Relaxed structures from a DFT study of these cases:
- HfI4 adsorbed on a full inhibitor layer of butanethiol (bound by BuSH → C4H9S* + ½ H2; 6.1 per nm²) on bare W(110)
- the reaction [C4H9S]* + HfI4 → I* + [C4H9S]HfI3 at a full inhibitor layer of butanethiol (bound by BuSH → C4H9S* + ½ H2; 6.1 per nm²) on bare W(110)
- the reaction HfI4 → HfI3* + I* at a full inhibitor layer of butanethiol (bound by BuSH → C4H9S* + ½ H2; 6.1 per nm²) on bare W(110)
- HfI4 adsorbed on a full inhibitor layer of butanethiol (bound by BuSH → C4H9S* + ½ H2; 6.1 per nm²), less one molecule per cell, on bare W(110)
- the reaction HfI4 → HfI3* + I* at a full inhibitor layer of butanethiol (bound by BuSH → C4H9S* + ½ H2; 6.1 per nm²), less one molecule per cell, on bare W(110)
- the reaction [C4H9S]* + HfI4 → I* + [C4H9S]HfI3 at a full inhibitor layer of butanethiol (bound by BuSH → C4H9S* + ½ H2; 6.1 per nm²), less one molecule per cell, on bare W(110)

They can include metastable forms and reference structures, such as a clean host or a free molecule. Learned potentials proposed many of the starting structures, and made any amorphous part.

A slab (C32H72S8W84), relaxed in r2SCAN+rVV10 with the first 42 atoms held:
196
Lattice="12.9382 0 0 -5.9863 11.47 0 0 0 27.5" pbc="T T F"
W 3.862 0.273 6
W 11.586 0.819 6
W 6.373 1.365 6
W 1.159 1.912 6
W 8.883 2.458 6
W 3.669 3.004 6
W -1.545 3.55 6
W 6.179 4.096 6
W 0.965 4.643 6
W 8.69 5.189 6
W 3.476 5.735 6
W -1.738 6.281 6
W 5.986 6.827 6
W 0.772 7.374 6
W 8.497 7.92 6
W 3.283 8.466 6
W -1.931 9.012 6
W 5.793 9.558 6
W 0.579 10.104 6
W -4.635 10.651 6
W 3.09 11.197 6
W 0 0 8.235
W 7.724 0.546 8.235
W 2.51 1.092 8.235
W 10.235 1.639 8.235
W 5.021 2.185 8.235
W -0.193 2.731 8.235
W 7.531 3.277 8.235
W 2.317 3.823 8.235
W 10.042 4.37 8.235
W 4.828 4.916 8.235
W -0.386 5.462 8.235
W 7.338 6.008 8.235
W 2.124 6.554 8.235
W -3.09 7.101 8.235
W 4.635 7.647 8.235
W -0.579 8.193 8.235
W 7.145 8.739 8.235
W 1.931 9.285 8.235
W -3.283 9.832 8.235
W 4.441 10.378 8.235
W -0.772 10.924 8.235
W 3.271 8.469 10.447
W 3.877 0.281 10.489
W 11.581 0.814 10.457
W 6.38 1.366 10.49
W 1.159 1.911 10.471
W 8.877 2.453 10.492
W 3.657 3.02 10.458
W -1.531 3.563 10.474
W 6.164 4.088 10.478
W 0.953 4.634 10.472
W 8.688 5.179 10.463
W 3.468 5.739 10.475
W -1.745 6.281 10.479
W 5.98 6.824 10.466
W 0.76 7.355 10.477
W 8.49 7.918 10.463
W -1.93 9.002 10.465
W 5.804 9.543 10.458
W 0.591 10.118 10.484
W -4.631 10.648 10.468
W 3.108 11.196 10.45
W 2.52 1.091 12.597
W 10.283 1.657 12.647
W -0.218 2.7 12.645
W 4.818 4.925 12.639
W 2.145 6.584 12.596
W -3.119 7.104 12.647
W 7.14 8.745 12.622
W 1.915 9.227 12.611
W 4.453 10.35 12.624
W 7.777 0.51 12.727
W 7.549 3.332 12.684
W 2.315 3.814 12.691
W 10.018 4.351 12.674
W 7.313 6.017 12.654
W 4.604 7.649 12.681
W -0.543 8.205 12.662
W -3.299 9.812 12.674
W -0.793 10.817 12.673
W 6.951 11.457 12.662
W 5.006 2.194 12.754
W -0.4 5.452 12.782
S 6.06 0.786 14.399
S 9.578 0.14 14.461
S 3.998 3.635 14.533
S -1.538 6.933 14.486
S 6.243 7.304 14.473
S -4.358 11.137 14.479
S 0.426 3.988 14.604
S 8.895 3.575 14.732
H 1.908 1.73 15.737
H 7.907 5.576 15.724
H -1.572 3.294 15.772
H 0.959 8.425 15.778
H 6.513 9.342 15.762
C 2.239 0.704 15.919
H 3.329 0.677 15.854
H 4.343 5.616 15.869
H 7.908 8.247 15.946
H -1.404 8.842 15.943
H 11.334 0.623 15.967
H 5.69 4.473 16.035
C 4.6 4.569 16.043
C 8.714 4.904 16.019
H 9.649 5.47 15.997
H 0.768 6.705 15.988
C 6.815 8.309 15.957
C 10.252 0.609 16.121
C -0.53 3.365 16.089
C -1.074 7.808 16.077
C 6.36 1.244 16.166
H 7.42 1.509 16.201
H 9.902 1.628 16.297
H 5.774 2.153 16.311
H -0.15 2.355 16.266
C 0.41 7.674 16.359
H -1.681 7.326 16.851
H 4.285 10.141 17.048
H 0.599 10.745 17.009
H -1.042 11.357 17.057
H 0.616 0.105 17.189
C 1.714 0.138 17.223
C 5.993 0.181 17.178
H -0.862 5.199 17.154
H 5.116 7.811 17.172
C 6.21 7.751 17.229
H 2.757 10.99 17.199
C 3.844 11.129 17.22
H 4.065 2.922 17.324
C 3.956 4.013 17.296
C -0.336 4.25 17.305
H 2.876 4.199 17.253
H 6.449 6.684 17.308
H -3.941 10.567 17.33
C 8.496 4.268 17.383
H 0.726 4.504 17.418
H 9.132 3.378 17.474
H 7.465 3.904 17.468
H 2.809 8.368 17.579
H 2.555 6.632 17.728
C 0.738 7.791 17.842
C 2.226 7.606 18.101
H 0.403 8.762 18.221
H 1.844 1.992 18.31
C 2.159 0.949 18.436
H 9.857 5.54 18.439
H 0.17 7.036 18.398
H 6.389 9.526 18.436
H 3.255 0.973 18.47
H 11.05 3.33 18.48
C 8.815 5.212 18.536
H 4.452 5.703 18.532
H 8.207 6.118 18.45
C 6.7 8.475 18.48
H 7.796 8.488 18.484
C 10.244 0.193 18.589
H 11.333 0.319 18.611
C 6.218 0.725 18.59
C -0.828 3.582 18.587
H 5.609 4.397 18.616
C 4.535 4.613 18.573
H 7.277 0.98 18.713
H 9.826 1.198 18.719
H 5.671 1.671 18.69
H -0.306 2.627 18.714
H 2.469 7.662 19.166
H 4.222 9.763 19.627
H -1.255 10.956 19.572
H 0.522 0.394 19.746
C 1.615 0.397 19.745
H -1.18 5.383 19.748
H 0.385 10.32 19.679
C 3.812 10.768 19.735
C -0.205 11.239 19.691
C 3.851 4.091 19.828
H 2.778 4.303 19.801
C -0.622 4.446 19.823
H 5.099 7.769 19.767
C 6.19 7.83 19.763
H 2.723 10.676 19.756
H 3.966 3.008 19.922
C 8.601 4.567 19.898
H 0.433 4.705 19.948
H 6.57 6.811 19.867
H -4.044 10.836 19.902
H 9.223 3.675 20.009
H 7.56 4.257 20.028
H 1.947 0.989 20.601
H 6.497 8.395 20.647
H 5.896 0.224 20.677
H -0.95 3.935 20.73
H 4.259 4.552 20.729
H 8.85 5.249 20.714
H 4.134 11.16 20.701

A slab (C32H72HfI4S8W84), relaxed in r2SCAN+rVV10 with the first 42 atoms held:
201
Lattice="12.9382 0 0 -5.9863 11.47 0 0 0 32.5" pbc="T T F"
W 3.862 0.273 6
W 11.586 0.819 6
W 6.373 1.365 6
W 1.159 1.912 6
W 8.883 2.458 6
W 3.669 3.004 6
W -1.545 3.55 6
W 6.179 4.096 6
W 0.965 4.643 6
W 8.69 5.189 6
W 3.476 5.735 6
W -1.738 6.281 6
W 5.986 6.827 6
W 0.772 7.374 6
W 8.497 7.92 6
W 3.283 8.466 6
W -1.931 9.012 6
W 5.793 9.558 6
W 0.579 10.104 6
W -4.635 10.651 6
W 3.09 11.197 6
W 0 0 8.235
W 7.724 0.546 8.235
W 2.51 1.092 8.235
W 10.235 1.639 8.235
W 5.021 2.185 8.235
W -0.193 2.731 8.235
W 7.531 3.277 8.235
W 2.317 3.823 8.235
W 10.042 4.37 8.235
W 4.828 4.916 8.235
W -0.386 5.462 8.235
W 7.338 6.008 8.235
W 2.124 6.554 8.235
W -3.09 7.101 8.235
W 4.635 7.647 8.235
W -0.579 8.193 8.235
W 7.145 8.739 8.235
W 1.931 9.285 8.235
W -3.283 9.832 8.235
W 4.441 10.378 8.235
W -0.772 10.924 8.235
W 11.572 0.802 10.447
W 8.489 7.936 10.444
W 0.565 10.116 10.447
W 3.122 11.202 10.439
W 3.864 0.28 10.513
W 6.372 1.361 10.464
W 1.158 1.924 10.479
W 8.893 2.461 10.509
W 3.659 3.014 10.456
W -1.556 3.543 10.513
W 6.173 4.076 10.482
W 0.968 4.644 10.499
W 8.698 5.173 10.457
W 3.467 5.734 10.491
W -1.732 6.272 10.476
W 5.981 6.819 10.461
W 0.774 7.355 10.459
W 3.285 8.461 10.451
W -1.925 9.009 10.463
W 5.802 9.544 10.453
W -4.638 10.65 10.454
W 7.713 0.498 12.578
W -0.269 2.608 12.628
W 4.802 4.912 12.63
W 7.304 5.974 12.601
W -3.121 7.084 12.596
W -0.537 8.234 12.604
W 7.159 8.728 12.62
W 1.921 9.313 12.577
W 6.951 11.436 12.611
W 2.508 1.104 12.65
W 7.524 3.316 12.671
W 2.274 3.824 12.745
W -0.372 5.51 12.727
W 4.64 7.65 12.708
W 4.448 10.358 12.66
W -0.762 10.958 12.709
W 10.234 1.602 12.838
W 4.937 2.217 12.768
W 10.023 4.376 12.759
W 2.156 6.675 12.758
W -3.299 9.807 12.755
S 6.304 1.076 14.394
S -2.091 6.005 14.434
S 6.412 7.226 14.429
S 0.532 3.745 14.528
S -4.406 11.167 14.456
S 9.22 3.021 14.577
S 4.046 3.648 14.587
I -1.479 9.441 14.918
S 4.146 11.334 14.898
Hf 3.222 8.876 15.02
I 1.957 6.46 15.49
H 8.284 8.197 15.499
H 4.82 5.661 15.713
H 12.151 0.785 15.84
H 1.903 2.387 15.905
H 5.945 4.313 15.906
C 7.324 7.866 15.903
C 4.897 4.609 15.983
H 3.071 0.477 16.15
H 6.788 2.599 16.138
H 10.776 4.054 16.099
H 6.083 10.508 16.057
C 5.514 11.433 16.15
C 2.071 0.043 16.23
C 6.618 1.525 16.174
H 10.776 2.312 16.189
C 1.29 3.244 16.156
C 10.133 3.187 16.2
H -2.91 7.369 16.189
H 7.571 1.018 16.329
H 1.967 4.069 16.344
C -2.368 6.427 16.256
H 6.756 8.719 16.267
H 1.37 0.818 16.524
H 9.895 5.672 16.646
H 8.042 5.97 16.597
H -0.405 7.216 16.562
I 1.265 9.746 16.939
C 7.438 6.8 16.968
H -3.382 9.549 16.972
H 5.294 0.1 17.078
H -0.61 5.591 17.147
C -1.109 6.56 17.072
C 5.626 1.124 17.247
H 4.741 1.76 17.221
H 6.446 6.402 17.157
H 8.469 3.985 17.328
C 4.275 4.341 17.342
C -3.981 10.412 17.263
H -0.073 2.063 17.367
C 0.402 3.048 17.367
C 9.244 3.216 17.426
H 3.888 3.322 17.391
H -0.413 3.772 17.366
H -5.007 10.071 17.375
C 10.913 0.119 17.546
H 8.715 2.265 17.502
H 3.414 5.003 17.466
H 4.048 10.945 17.638
H 10.553 1.135 17.693
I 4.388 8.132 17.669
H -3.951 7.806 18.063
H 6.174 4.089 18.341
C 7.994 7.399 18.254
H -1.596 8.193 18.372
H 7.316 0.742 18.505
C 5.213 4.583 18.517
C -1.348 7.129 18.47
H 7.361 8.248 18.523
H 6.221 10.201 18.525
H -2.402 11.211 18.451
H -0.168 0.39 18.629
C 6.333 1.212 18.61
H 2.115 2.59 18.593
C 1.238 3.246 18.635
H 1.636 4.265 18.62
H 5.418 5.65 18.577
C -3.46 10.984 18.582
H 10.916 2.797 18.718
C 10.026 3.43 18.723
C 5.89 11.231 18.671
H 2.034 0.475 18.767
H 10.402 4.459 18.768
H 6.519 2.258 18.857
H -2.21 6.649 18.945
H 0.764 7.408 18.879
H 8.617 5.544 19.172
C 8.066 6.445 19.433
C -0.116 6.967 19.353
H 0.09 5.909 19.533
H -0.47 10.927 19.582
H -3.128 9.143 19.699
C 5.616 0.531 19.765
H 4.325 3.081 19.817
C 4.605 4.136 19.838
H 7.074 6.146 19.771
C -3.644 10.099 19.806
H 4.618 0.939 19.936
C 0.495 3.015 19.942
H 0.114 1.995 20.02
H 8.931 2.041 19.965
C 9.2 3.099 19.96
H -0.355 3.693 20.043
H 8.271 3.671 19.995
H -4.699 9.89 19.991
C 5.228 11.34 20.037
H 3.704 4.716 20.057
H 4.347 10.693 20.077
H 10.891 0.892 20.246
H 8.577 6.912 20.279
H -0.255 7.451 20.322
H 6.186 0.658 20.689
H 5.302 4.281 20.667
H -3.24 10.593 20.693
H 1.158 3.188 20.793
H 5.907 11.037 20.836
H 9.756 3.31 20.877

A slab (C32H72HfI4S8W84), relaxed in r2SCAN+rVV10 with the first 42 atoms held:
201
Lattice="12.9382 0 0 -5.9863 11.47 0 0 0 32.5" pbc="T T F"
W 3.862 0.273 6
W 11.586 0.819 6
W 6.373 1.365 6
W 1.159 1.912 6
W 8.883 2.458 6
W 3.669 3.004 6
W -1.545 3.55 6
W 6.179 4.096 6
W 0.965 4.643 6
W 8.69 5.189 6
W 3.476 5.735 6
W -1.738 6.281 6
W 5.986 6.827 6
W 0.772 7.374 6
W 8.497 7.92 6
W 3.283 8.466 6
W -1.931 9.012 6
W 5.793 9.558 6
W 0.579 10.104 6
W -4.635 10.651 6
W 3.09 11.197 6
W 0 0 8.235
W 7.724 0.546 8.235
W 2.51 1.092 8.235
W 10.235 1.639 8.235
W 5.021 2.185 8.235
W -0.193 2.731 8.235
W 7.531 3.277 8.235
W 2.317 3.823 8.235
W 10.042 4.37 8.235
W 4.828 4.916 8.235
W -0.386 5.462 8.235
W 7.338 6.008 8.235
W 2.124 6.554 8.235
W -3.09 7.101 8.235
W 4.635 7.647 8.235
W -0.579 8.193 8.235
W 7.145 8.739 8.235
W 1.931 9.285 8.235
W -3.283 9.832 8.235
W 4.441 10.378 8.235
W -0.772 10.924 8.235
W 11.575 0.822 10.432
W 8.848 2.472 10.424
W 8.702 5.186 10.448
W 3.875 0.267 10.469
W 6.357 1.355 10.485
W 1.138 1.91 10.461
W 3.669 3.018 10.504
W -1.537 3.551 10.465
W 6.162 4.089 10.479
W 0.96 4.634 10.505
W 3.47 5.742 10.492
W -1.74 6.285 10.462
W 5.997 6.834 10.462
W 0.784 7.373 10.467
W 8.503 7.915 10.476
W 3.289 8.47 10.456
W -1.916 9.017 10.464
W 5.801 9.561 10.512
W 0.577 10.105 10.482
W -4.621 10.628 10.465
W 3.101 11.195 10.457
W 2.522 1.106 12.549
W 10.189 1.655 12.544
W 4.84 5.008 12.643
W -0.387 5.423 12.636
W 7.386 5.995 12.615
W 1.983 9.25 12.634
W -3.273 9.785 12.618
W 7.737 0.58 12.66
W -0.235 2.614 12.713
W 7.535 3.252 12.666
W 2.306 3.8 12.728
W 10.016 4.381 12.65
W 2.109 6.584 12.724
W -3.028 7.059 12.692
W 4.602 7.676 12.703
W -0.617 8.214 12.666
W 7.124 8.638 12.732
W 4.467 10.459 12.676
W -5.886 11.399 12.702
W 5.017 2.216 12.752
W -0.695 10.901 12.813
S 11.422 0.868 14.394
S 4.164 3.721 14.493
S 0.279 4.054 14.507
S 6.206 6.976 14.488
S -4.837 10.061 14.462
S 8.874 3.578 14.692
S -1.557 7.237 14.793
S 0.934 11.194 14.803
I 3.746 0.575 14.91
Hf 0.74 8.658 15.08
I 3.717 9.302 15.055
H 6.447 1.896 15.638
I 2.152 6.309 15.596
H 9.513 0.638 15.713
H 8.96 5.719 15.844
H 1.057 0.511 15.853
H -1.648 3.727 15.879
H 7.353 4.979 15.948
C 8.422 4.788 16.036
H -3.179 8.594 15.967
H 6.45 8.808 16.041
C 10.488 0.986 16.052
C -0.622 4.007 16.122
C -5.132 10.94 16.106
C 6.726 0.994 16.186
H 10.424 2.061 16.197
C 4.736 4.084 16.235
H 4.895 5.159 16.248
C 6.626 7.746 16.184
C -2.161 8.297 16.219
H 6.738 10.823 16.234
H 5.697 3.573 16.333
H 7.7 7.571 16.286
H -1.573 9.225 16.312
H -0.609 5.052 16.438
H 7.763 1.119 16.501
H 0.044 2.072 16.724
C 0.073 3.095 17.105
H 1.129 3.373 17.139
H 2.802 4.189 17.114
H -3.298 10.456 17.137
H 5.113 10.687 17.147
H 3.511 2.594 17.209
H 4.756 7.317 17.161
C 10.935 0.286 17.307
H 4.899 1.233 17.308
C 3.739 3.662 17.293
C -4.371 10.491 17.333
C 5.841 0.69 17.393
H 8.418 3.121 17.38
C 8.777 4.156 17.375
H -2.678 6.567 17.38
C 5.831 7.231 17.361
H -0.404 11.096 17.425
H 9.867 4.097 17.471
H 6.04 6.175 17.527
C -2.046 7.456 17.48
H -1.014 7.099 17.558
H -4.678 9.481 17.604
H 11.863 0.715 17.672
H 2.987 11.349 18.016
I 1.253 8.913 18.052
H 1.734 0.97 18.227
C 9.849 0.43 18.366
H 9.557 1.481 18.455
C -0.481 3.154 18.529
H 6 9.076 18.457
C -4.619 11.444 18.506
H 11.446 2.735 18.563
H 7.116 4.84 18.557
C 8.209 4.867 18.6
H 8.492 5.926 18.585
C 6.169 8.008 18.634
H 0.294 0.078 18.67
C 6.481 1.065 18.726
H 6.761 2.125 18.705
C 4.209 3.992 18.706
H -1.316 5.149 18.676
H -1.87 9.182 18.723
H 4.433 5.061 18.76
C -2.392 8.221 18.753
H -3.46 8.445 18.768
H 7.4 0.498 18.858
H 5.143 3.464 18.921
H 0.421 5.106 18.885
H 7.237 7.899 18.852
C -0.504 4.564 19.103
H 0.138 2.507 19.16
H 2.269 4.268 19.627
H 4.281 7.626 19.631
H 2.847 2.603 19.674
H 4.497 10.293 19.671
H -2.907 10.883 19.729
C 4.279 11.361 19.726
H 4.592 1.263 19.786
C 3.158 3.648 19.753
C 5.353 7.552 19.836
C -3.985 11.005 19.819
C 5.564 0.778 19.903
C 8.675 4.223 19.9
H 8.347 3.182 19.96
H 9.764 4.229 19.975
C -2.017 7.498 20.037
H -0.589 11.171 19.991
H 11.153 0.405 20.106
H -2.548 6.549 20.135
H 5.578 6.513 20.09
H -0.945 7.293 20.067
H -0.642 4.555 20.185
H -4.403 10.054 20.157
H 9.464 0.021 20.457
H 1.812 0.276 20.599
H 5.571 8.16 20.716
H 5.998 1.125 20.844
H 3.536 3.806 20.765
H 8.277 4.747 20.772
H -2.267 8.109 20.908
